Task: estimate the LDA result for TlInCdGeS4 (I222).
Answer: average electron effective mass 0.38 mₑ

Q: What does GAM give for MnCu4Al5 (P4/mmm) (-0.75% biaxial strain in the (100) plane)?
A: The net magnetization is 0.23 μB/atom.

Task: estimate the QSGW result for tetrachlorosilane (I-43m) (at a pressure of 0.5 GPa).
Answer: calculated E_gap 9.83 eV

Q: What does r2SCANh give for rubidium hexafluoromanganate(IV) (P63mc) ((0001)-layered antiferromagnetic order) (remark: doubtful: it includes the strain energy of another functional's geometry)?
A: The E − E_FM (FM-initialized reference) is 0.22 meV per Mn atom.

Task: estimate the rev-vdW-DF2 result for CuIn2S4 (P63mc).
Answer: ρ 4.473 g/cm3, average nearest-neighbour interatomic distance 2.422 angstrom, a 3.834 angstrom, cell length c 24.58 angstrom and average distance from the Cu site to its 4 nearest neighbors 2.312 angstrom

Q: What does rVV10 give for V3Ru2Fe2 (C2/m) (spins 120° spiral)?
A: The net magnetization is 0.00 μB/atom.

Task: estimate the HSEsol result for Hf3S2Se2Te2 (P3m1).
Answer: calculated E_gap 0.00 eV

Task: estimate the PBEsol+DMFT result for rutile vanadium dioxide (P42/mnm).
Answer: largest persistent d-electron local moment in the paramagnet 0.647 μ_B, largest instantaneous d-shell magnetic moment 1.572 μ_B and quasiparticle mass renormalization 2.050